Relaxed structures from a DFT study of these cases:
- the Cu-N pair (Cu on Mo's site and interstitial N) in Mo (Im-3m); 108-site supercell
- Cu on Mo's site in Mo (Im-3m); 108-site supercell
- interstitial N in Mo (Im-3m); 108-site supercell

They can include metastable forms, forms that only their symmetry keeps from distorting, and reference structures, such as a clean host or a free molecule. Many lattices were held, and may come from another functional. Learned potentials proposed many of the starting structures, and made any amorphous part.

A supercell with Cu in place of Mo and interstitial N (1 Cu, 107 Mo and 1 N atoms), relaxed in r2SCAN:
109
Lattice="0 -9.4647 -9.4647 9.4647 -9.4647 0 -9.4647 -9.4647 0" pbc="T T T"
Mo 3.133 -25.236 -9.464
Mo 3.177 -15.771 -9.464
Mo -3.097 -25.209 -9.407
Mo -0.058 -25.209 -9.407
N -1.577 -25.142 -7.887
Mo 1.566 -23.625 -7.887
Cu -1.577 -23.226 -7.887
Mo -4.738 -20.494 -7.887
Mo -1.577 -20.521 -7.887
Mo 1.584 -20.494 -7.887
Mo 4.73 -20.523 -7.887
Mo 7.887 -17.654 -7.887
Mo -7.892 -17.364 -7.887
Mo -1.577 -17.361 -7.887
Mo 4.737 -17.364 -7.887
Mo -4.738 -17.349 -7.887
Mo 1.583 -17.349 -7.887
Mo -4.745 -14.207 -7.887
Mo -1.577 -14.228 -7.887
Mo 1.59 -14.207 -7.887
Mo 4.743 -14.16 -7.887
Mo -1.577 -11.131 -7.887
Mo 1.58 -11.059 -7.887
Mo -0.058 -25.209 -6.368
Mo 6.368 -15.744 -6.368
Mo 0.044 -22.04 -6.266
Mo -6.307 -18.924 -6.31
Mo -3.155 -18.915 -6.31
Mo 0 -18.915 -6.31
Mo 3.152 -18.924 -6.31
Mo -6.332 -15.771 -6.311
Mo -3.162 -15.775 -6.303
Mo 0.007 -15.775 -6.303
Mo 3.177 -15.771 -6.311
Mo -6.301 -12.617 -6.307
Mo -3.156 -12.637 -6.309
Mo 0.001 -12.637 -6.309
Mo 3.146 -12.617 -6.307
Mo 6.266 -12.575 -6.266
Mo -3.176 -9.499 -6.289
Mo 0.021 -9.499 -6.289
Mo -1.577 -20.494 -4.726
Mo 1.582 -20.495 -4.728
Mo -4.739 -17.351 -4.726
Mo 1.584 -17.351 -4.726
Mo -1.577 -17.349 -4.727
Mo 4.739 -17.339 -4.739
Mo -7.89 -14.193 -4.736
Mo -4.737 -14.203 -4.728
Mo -1.577 -14.207 -4.72
Mo 1.582 -14.203 -4.728
Mo 4.736 -14.193 -4.736
Mo 7.887 -14.16 -4.743
Mo -1.577 -11.059 -4.73
Mo -4.742 -11.043 -4.723
Mo 1.587 -11.043 -4.723
Mo 4.728 -11.031 -4.728
Mo -1.577 -7.9 -4.737
Mo 1.57 -7.874 -4.739
Mo -3.154 -18.924 -3.158
Mo -0.001 -18.924 -3.158
Mo 3.155 -18.921 -3.155
Mo -6.31 -15.764 -3.155
Mo 3.155 -15.764 -3.155
Mo 6.311 -15.771 -3.177
Mo -6.31 -12.613 -3.155
Mo -3.158 -12.617 -3.163
Mo 0.003 -12.617 -3.163
Mo 3.155 -12.613 -3.155
Mo -3.154 -9.459 -3.152
Mo -0.001 -9.459 -3.152
Mo 3.155 -9.456 -3.155
Mo -0.001 -6.307 -3.177
Mo -3.154 -15.771 -3.133
Mo -0.001 -15.771 -3.133
Mo 6.307 -12.617 -3.146
Mo 0.003 -3.152 -3.146
Mo -1.577 -17.364 -1.573
Mo 1.57 -17.339 -1.57
Mo -4.729 -14.193 -1.574
Mo -1.577 -14.16 -1.566
Mo 1.574 -14.193 -1.574
Mo 4.728 -14.203 -1.582
Mo 7.887 -11.059 -1.58
Mo -7.878 -11.043 -1.587
Mo -4.737 -11.031 -1.582
Mo -1.577 -11.029 -1.584
Mo 1.582 -11.031 -1.582
Mo 4.723 -11.043 -1.587
Mo -4.739 -7.886 -1.584
Mo -1.577 -7.884 -1.583
Mo 1.584 -7.886 -1.584
Mo 4.739 -7.874 -1.57
Mo -1.577 -4.742 -1.59
Mo 1.582 -4.738 -1.582
Mo -3.199 -12.575 -0.044
Mo 0.044 -12.575 -0.044
Mo 3.163 -12.617 -0.003
Mo -9.444 -9.499 -0.021
Mo -6.307 -9.459 0.001
Mo -3.155 -9.45 0
Mo 0 -9.45 0
Mo 3.152 -9.459 0.001
Mo 6.289 -9.499 -0.021
Mo -3.162 -6.31 -0.007
Mo 0.007 -6.31 -0.007
Mo -3.156 -3.173 -0.001
Mo 0.001 -3.173 -0.001
Mo 3.146 -3.152 -0.003

A supercell with Cu in place of Mo and interstitial N (1 Cu, 107 Mo and 1 N atoms), relaxed in r2SCAN:
109
Lattice="0 -9.4647 -9.4647 9.4647 -9.4647 0 -9.4647 -9.4647 0" pbc="T T T"
Mo 3.15 -22.083 -9.459
Mo -6.315 -18.935 -9.455
Mo -3.156 -18.939 -9.456
Mo 0.001 -18.934 -9.459
Mo -6.319 -15.776 -9.456
Mo 0.008 -15.775 -9.456
Mo -3.156 -12.612 -9.456
Mo 0.006 -12.614 -9.458
Mo 3.156 -12.622 -9.46
Mo -0.003 -9.464 -9.46
Mo -3.156 -15.775 -9.436
Mo 1.52 -23.665 -7.887
Cu -1.504 -23.588 -7.887
Mo -1.58 -20.565 -7.887
Mo -4.726 -20.529 -7.887
Mo 1.576 -20.509 -7.887
Mo 4.73 -20.492 -7.887
Mo -4.739 -17.359 -7.887
Mo -1.572 -17.371 -7.887
Mo 1.592 -17.354 -7.887
Mo 4.734 -17.35 -7.887
Mo -7.909 -17.346 -7.887
Mo 7.857 -17.274 -7.887
N 6.198 -15.887 -7.887
Mo -4.751 -14.192 -7.887
Mo -1.573 -14.192 -7.887
Mo 1.605 -14.197 -7.887
Mo 4.81 -14.227 -7.887
Mo -1.577 -11.014 -7.887
Mo 1.58 -11.039 -7.887
Mo 0.012 -22.072 -6.289
Mo 3.15 -22.083 -6.315
Mo -3.156 -18.939 -6.319
Mo 0.001 -18.934 -6.315
Mo 3.145 -18.939 -6.308
Mo -6.319 -15.776 -6.319
Mo -3.156 -15.775 -6.338
Mo 0.008 -15.775 -6.319
Mo 3.144 -15.773 -6.281
Mo -3.156 -12.612 -6.319
Mo 0.006 -12.614 -6.316
Mo 3.156 -12.622 -6.314
Mo 6.295 -12.616 -6.278
Mo -3.154 -9.475 -6.281
Mo -0.003 -9.464 -6.314
Mo 3.15 -9.47 -6.32
Mo 0.004 -6.325 -6.278
Mo 6.313 -15.771 -5.977
Mo -4.739 -17.359 -4.752
Mo -1.574 -17.355 -4.756
Mo -4.736 -14.193 -4.756
Mo -1.572 -14.192 -4.75
Mo -1.572 -20.503 -4.73
Mo 1.577 -20.507 -4.731
Mo 1.579 -17.358 -4.731
Mo 4.718 -17.366 -4.696
Mo -7.884 -14.192 -4.73
Mo 1.579 -14.192 -4.736
Mo 4.716 -14.174 -4.683
Mo 7.911 -14.173 -4.709
Mo -4.738 -11.041 -4.731
Mo -1.572 -11.041 -4.736
Mo 1.584 -11.036 -4.73
Mo 4.735 -11.041 -4.735
Mo -1.555 -7.904 -4.683
Mo 1.579 -7.884 -4.735
Mo -3.157 -15.777 -3.262
Mo -3.152 -18.936 -3.177
Mo 0.002 -18.937 -3.162
Mo -6.317 -15.771 -3.177
Mo 0.004 -15.775 -3.179
Mo -6.318 -12.618 -3.162
Mo -3.155 -12.615 -3.179
Mo 0.004 -12.616 -3.167
Mo 3.148 -9.472 -3.165
Mo 3.148 -15.771 -3.133
Mo 3.147 -12.618 -3.147
Mo 6.309 -12.615 -3.131
Mo -6.317 -9.472 -3.145
Mo -3.152 -9.472 -3.133
Mo 0.002 -9.472 -3.147
Mo 0.004 -6.31 -3.131
Mo 0.004 -3.151 -3.143
Mo -3.157 -6.312 -3.048
Mo -1.555 -17.369 -1.627
Mo 1.579 -17.349 -1.575
Mo -4.749 -14.174 -1.627
Mo -1.553 -14.173 -1.601
Mo 1.581 -14.192 -1.58
Mo 4.729 -14.193 -1.553
Mo -7.881 -11.036 -1.58
Mo -4.729 -11.041 -1.575
Mo -1.572 -11.039 -1.58
Mo 1.577 -11.043 -1.578
Mo 4.727 -11.041 -1.579
Mo 7.892 -11.041 -1.574
Mo -4.739 -7.894 -1.557
Mo -1.574 -7.891 -1.553
Mo 1.579 -7.893 -1.579
Mo 4.718 -7.901 -1.614
Mo -1.572 -4.727 -1.559
Mo 1.579 -4.727 -1.574
Mo -3.152 -15.771 -0.333
Mo 0.004 -15.789 -0.032
Mo -3.17 -12.616 -0.032
Mo 0.012 -12.607 -0.021
Mo 3.145 -9.474 -0.001
Mo 6.311 -9.475 -0.028
Mo 3.144 -6.309 -0.028

A supercell with Cu in place of Mo and interstitial N (1 Cu, 107 Mo and 1 N atoms), relaxed in r2SCAN:
109
Lattice="0 -9.4647 -9.4647 9.4647 -9.4647 0 -9.4647 -9.4647 0" pbc="T T T"
Mo -6.307 -18.932 -9.459
Mo 3.152 -18.932 -9.459
Mo -6.311 -15.771 -9.462
Mo 3.156 -15.771 -9.462
Mo -3.159 -12.622 -9.462
Mo 0.004 -12.622 -9.462
Mo -3.158 -18.936 -9.437
Mo 0.004 -18.936 -9.437
Mo -3.16 -15.771 -9.439
Mo 0.005 -15.771 -9.439
Mo 7.887 -17.327 -8.262
Mo 1.518 -23.664 -7.884
Cu -1.577 -23.644 -7.92
Mo -1.577 -20.569 -7.878
Mo -4.738 -20.513 -7.883
Mo 1.583 -20.513 -7.883
Mo 4.738 -20.502 -7.883
Mo -7.887 -17.351 -7.918
Mo -4.742 -17.353 -7.879
Mo -1.577 -17.364 -7.856
Mo 1.587 -17.353 -7.879
Mo 4.732 -17.351 -7.918
Mo -4.754 -14.192 -7.88
Mo -1.577 -14.187 -7.877
Mo 1.599 -14.192 -7.88
Mo 4.792 -14.199 -7.884
Mo -1.577 -11.04 -7.913
Mo 1.572 -11.037 -7.883
Mo 0.008 -22.096 -6.294
Mo -3.162 -18.938 -6.311
Mo 0.007 -18.938 -6.311
Mo 3.172 -18.925 -6.314
N 7.887 -17.319 -6.327
Mo -6.332 -15.774 -6.31
Mo -3.163 -15.768 -6.31
Mo 0.008 -15.768 -6.31
Mo 3.177 -15.774 -6.31
Mo 6.329 -15.825 -6.293
Mo -6.31 -12.619 -6.31
Mo -3.153 -12.601 -6.309
Mo -0.001 -12.601 -6.309
Mo 3.155 -12.619 -6.31
Mo 6.302 -12.632 -6.294
Mo 3.138 -9.46 -6.314
Mo -3.125 -9.432 -6.309
Mo -0.03 -9.432 -6.309
Mo -0.019 -6.361 -6.293
Mo -1.577 -17.351 -4.767
Mo -1.577 -20.514 -4.741
Mo 1.582 -20.512 -4.741
Mo -4.745 -17.353 -4.741
Mo 1.59 -17.353 -4.741
Mo 4.736 -17.345 -4.713
Mo -7.894 -14.195 -4.734
Mo -4.742 -14.188 -4.739
Mo -1.577 -14.188 -4.728
Mo 1.587 -14.188 -4.739
Mo 4.739 -14.195 -4.734
Mo 7.887 -14.187 -4.743
Mo -4.73 -11.031 -4.735
Mo -1.577 -11.041 -4.71
Mo 1.576 -11.031 -4.735
Mo 4.727 -11.047 -4.741
Mo 1.573 -7.88 -4.713
Mo -1.577 -7.88 -4.385
Mo -3.157 -18.935 -3.184
Mo 0.002 -18.935 -3.184
Mo -6.308 -15.767 -3.156
Mo -3.158 -15.769 -3.18
Mo 0.003 -15.769 -3.18
Mo 3.154 -15.767 -3.156
Mo -9.461 -12.618 -3.154
Mo -6.309 -12.623 -3.153
Mo -3.158 -12.623 -3.157
Mo 0.003 -12.623 -3.157
Mo 3.154 -12.623 -3.153
Mo 6.306 -12.618 -3.154
Mo -6.311 -9.467 -3.156
Mo 3.156 -9.467 -3.156
Mo -3.171 -9.487 -3.101
Mo 0.017 -9.487 -3.101
Mo -3.175 -6.288 -3.102
Mo 0.02 -6.288 -3.102
Mo -1.577 -17.351 -1.705
Mo 1.583 -17.351 -1.603
Mo -4.738 -14.189 -1.586
Mo 1.583 -14.189 -1.586
Mo 4.723 -14.188 -1.567
Mo -1.577 -11.051 -1.555
Mo -7.875 -11.046 -1.59
Mo -4.738 -11.049 -1.569
Mo 1.583 -11.049 -1.569
Mo 4.72 -11.046 -1.59
Mo 7.887 -11.049 -1.6
Mo -4.741 -7.891 -1.558
Mo 1.586 -7.891 -1.558
Mo 4.727 -7.886 -1.603
Mo -1.577 -4.726 -1.563
Mo 1.587 -4.724 -1.567
Mo -1.577 -14.19 -1.55
Mo -1.577 -7.889 -1.461
Mo 0.021 -18.952 -0.054
Mo -3.183 -15.765 -0.062
Mo 0.028 -15.765 -0.062
Mo 6.289 -9.487 -0.054
Mo -3.171 -12.612 -0.008
Mo 0.016 -12.612 -0.008
Mo 3.156 -12.62 0
Mo 3.154 -3.156 0
